Simulation summary

Formula & Symmetry & Case & Theory & Volume [Å^3/atom] \\
\hline
Sn$_{5}$Ge$_{2}$Si$_{3}$ & R3m, rhombohedral & - & LDA & 26.4 \\
Y2AgSn & Amm2 & - & HSE06 & 26.8 \\
CdHg$_{3}$ZnSe$_{5}$ & Imm2, orthorhombic & at 8 GPa & GGA-PBEsol & 24.4 \\
CaYPt$_{2}$ & P4/mmm, tetragonal & +1.5% uniaxial strain along [001] & r²SCAN & 21.3 \\